Task: estimate the r2SCAN result for Be3Cd4O12Si3Te (P-43n, No. 218) (remark: signs depend on the cell's orientation).
Answer: linear electro-optic coefficient r41 1.77 pm/V

Task: estimate the r2SCAN result for O8Sn3Sr2 (P6_3mc, No. 186) (remark: signs depend on the cell's orientation).
Answer: linear electro-optic coefficient r33 1.88 pm/V, linear electro-optic coefficient r51 -0.30 pm/V and linear electro-optic coefficient r13 -0.19 pm/V

Q: What does r²SCAN and r²SCAN+rVV10 give for indium monosulfide (P-6m2, No. 187) (remark: signs depend on the cell's orientation)?
A: The linear electro-optic coefficient r22 is 2.77 pm/V.

Q: What does r²SCAN and r²SCAN+rVV10 give for indium monotelluride (P-6m2, No. 187) (remark: signs depend on the cell's orientation)?
A: The linear electro-optic coefficient r22 is 3.71 pm/V.

Q: What does r²SCAN and r²SCAN+rVV10 give for In2Se2Te (I4_1md, No. 109) (remark: signs depend on the cell's orientation)?
A: The linear electro-optic coefficient r33 is -2.42 pm/V, the linear electro-optic coefficient r51 is -0.72 pm/V and the linear electro-optic coefficient r13 is 0.39 pm/V.

Q: What does r2SCAN give for AsO3Y (R3m, No. 160) (remark: signs depend on the cell's orientation)?
A: The linear electro-optic coefficient r22 is -3.37 pm/V, the linear electro-optic coefficient r33 is -3.06 pm/V, the linear electro-optic coefficient r13 is 1.20 pm/V and the linear electro-optic coefficient r51 is 0.75 pm/V.

Q: What does r2SCAN give for La3O24Y13 (C2, No. 5) (remark: signs depend on the cell's orientation)?
A: The linear electro-optic coefficient r32 is -0.51 pm/V, the linear electro-optic coefficient r61 is 0.43 pm/V, the linear electro-optic coefficient r12 is 0.41 pm/V, the linear electro-optic coefficient r43 is -0.27 pm/V, the linear electro-optic coefficient r22 is -0.16 pm/V and the linear electro-optic coefficient r41 is 0.01 pm/V.

Q: What does r2SCAN give for CuGaGeS4 (I-4, No. 82) (remark: signs depend on the cell's orientation)?
A: The linear electro-optic coefficient r41 is -2.59 pm/V, the linear electro-optic coefficient r63 is -2.59 pm/V, the linear electro-optic coefficient r13 is -0.59 pm/V and the linear electro-optic coefficient r51 is -0.43 pm/V.

Task: estimate the r2SCAN result for BaGeMg3N4 (Cm, No. 8) (remark: signs depend on the cell's orientation).
Answer: linear electro-optic coefficient r31 -2.92 pm/V, linear electro-optic coefficient r62 2.89 pm/V, linear electro-optic coefficient r53 -2.20 pm/V, linear electro-optic coefficient r51 1.73 pm/V, linear electro-optic coefficient r21 1.50 pm/V and linear electro-optic coefficient r13 1.10 pm/V

Q: What does r2SCAN give for rippite (KNbO7Si2) (remark: signs depend on the cell's orientation)?
A: The linear electro-optic coefficient r33 is -10.9 pm/V, the linear electro-optic coefficient r51 is -3.25 pm/V and the linear electro-optic coefficient r13 is -2.02 pm/V.

Q: What does r2SCAN give for CaAl2Si6O16 (P1) (remark: signs depend on the cell's orientation)?
A: The linear electro-optic coefficient r53 is -0.09 pm/V, the linear electro-optic coefficient r21 is -0.06 pm/V, the linear electro-optic coefficient r42 is 0.05 pm/V, the linear electro-optic coefficient r11 is 0.05 pm/V, the linear electro-optic coefficient r43 is -0.03 pm/V and the linear electro-optic coefficient r62 is -0.02 pm/V.

Task: estimate the r2SCAN result for GaPSeS3 (P1) (remark: signs depend on the cell's orientation).
Answer: linear electro-optic coefficient r21 -0.44 pm/V, linear electro-optic coefficient r61 0.28 pm/V, linear electro-optic coefficient r31 0.23 pm/V, linear electro-optic coefficient r62 -0.16 pm/V, linear electro-optic coefficient r12 0.09 pm/V and linear electro-optic coefficient r33 -0.06 pm/V

Q: What does r²SCAN and r²SCAN+rVV10 give for BeHgTe2 (Pna2_1, No. 33) (remark: signs depend on the cell's orientation)?
A: The linear electro-optic coefficient r33 is 8.03 pm/V, the linear electro-optic coefficient r23 is -5.09 pm/V, the linear electro-optic coefficient r51 is -3.43 pm/V, the linear electro-optic coefficient r42 is -3.37 pm/V and the linear electro-optic coefficient r13 is -2.88 pm/V.

Q: What does r2SCAN give for Bi2MoO6 (Pca2_1, No. 29) (remark: signs depend on the cell's orientation)?
A: The linear electro-optic coefficient r13 is 8.36 pm/V, the linear electro-optic coefficient r51 is 7.93 pm/V, the linear electro-optic coefficient r33 is 7.25 pm/V, the linear electro-optic coefficient r42 is 6.09 pm/V and the linear electro-optic coefficient r23 is 4.41 pm/V.

Task: estimate the r2SCAN result for Cd4OS3 (Pmn21) (remark: signs depend on the cell's orientation).
Answer: linear electro-optic coefficient r33 0.82 pm/V, linear electro-optic coefficient r51 -0.55 pm/V, linear electro-optic coefficient r23 -0.49 pm/V, linear electro-optic coefficient r42 -0.49 pm/V and linear electro-optic coefficient r13 -0.47 pm/V

Q: What does r2SCAN give for Cu6TaNbS8 (P-4m2) (remark: signs depend on the cell's orientation)?
A: The linear electro-optic coefficient r51 is 0.70 pm/V and the linear electro-optic coefficient r13 is 0.69 pm/V.

Task: estimate the r²SCAN and r²SCAN+rVV10 result for barium hexafluoroarsenate (P1, No. 1) (remark: signs depend on the cell's orientation).
Answer: linear electro-optic coefficient r33 -0.03 pm/V, linear electro-optic coefficient r11 -0.03 pm/V, linear electro-optic coefficient r53 0.03 pm/V, linear electro-optic coefficient r62 0.03 pm/V, linear electro-optic coefficient r51 0.01 pm/V and linear electro-optic coefficient r42 0.01 pm/V

Q: What does r²SCAN and r²SCAN+rVV10 give for In2SeTe3Zn (P1, No. 1) (remark: signs depend on the cell's orientation)?
A: The linear electro-optic coefficient r31 is -0.51 pm/V, the linear electro-optic coefficient r11 is -0.48 pm/V, the linear electro-optic coefficient r23 is -0.48 pm/V, the linear electro-optic coefficient r32 is 0.47 pm/V, the linear electro-optic coefficient r33 is -0.42 pm/V and the linear electro-optic coefficient r22 is 0.30 pm/V.

Q: What does r2SCAN give for Ag2CuPO4 (P1) (remark: signs depend on the cell's orientation)?
A: The linear electro-optic coefficient r22 is -7.60 pm/V, the linear electro-optic coefficient r61 is -4.70 pm/V, the linear electro-optic coefficient r11 is 4.31 pm/V, the linear electro-optic coefficient r43 is -3.73 pm/V, the linear electro-optic coefficient r62 is 3.18 pm/V and the linear electro-optic coefficient r51 is 2.53 pm/V.

Q: What does r2SCAN give for O9P2Te2 (Cc, No. 9) (remark: signs depend on the cell's orientation)?
A: The linear electro-optic coefficient r53 is 0.28 pm/V, the linear electro-optic coefficient r11 is 0.18 pm/V, the linear electro-optic coefficient r42 is 0.12 pm/V and the linear electro-optic coefficient r13 is -0.07 pm/V.

Q: What does r2SCAN give for STeZn2 (P-4m2, No. 115) (remark: signs depend on the cell's orientation)?
A: The linear electro-optic coefficient r51 is -2.28 pm/V and the linear electro-optic coefficient r13 is -2.20 pm/V.

Task: estimate the r2SCAN result for LiZnN (F-43m) (remark: signs depend on the cell's orientation).
Answer: linear electro-optic coefficient r41 5.01 pm/V

Task: estimate the r2SCAN result for SrCaB5O9Cl·H2O (P1) (remark: signs depend on the cell's orientation).
Answer: linear electro-optic coefficient r42 2.82 pm/V, linear electro-optic coefficient r12 2.43 pm/V, linear electro-optic coefficient r62 -2.19 pm/V, linear electro-optic coefficient r51 1.41 pm/V, linear electro-optic coefficient r32 1.34 pm/V and linear electro-optic coefficient r13 1.23 pm/V

Q: What does r²SCAN and r²SCAN+rVV10 give for BeTe2Zn (Pmn2_1, No. 31) (remark: signs depend on the cell's orientation)?
A: The linear electro-optic coefficient r33 is -2.11 pm/V, the linear electro-optic coefficient r23 is 0.81 pm/V, the linear electro-optic coefficient r13 is 0.76 pm/V, the linear electro-optic coefficient r42 is 0.72 pm/V and the linear electro-optic coefficient r51 is 0.66 pm/V.